Calculated properties

r²SCAN gives La2RhGa10 in I4/mmm a stiffness matrix element C11 of 129 GPa, a stiffness matrix element C12 of 58.3 GPa, a stiffness matrix element C13 of 56.7 GPa, a stiffness matrix element C33 of 138 GPa and a stiffness matrix element C66 of 35.1 GPa.